At the r2SCAN meta-GGA level, a nanosheet of Mg3Pb2SiCl18 shows a calculated smallest direct gap of 2.018 eV.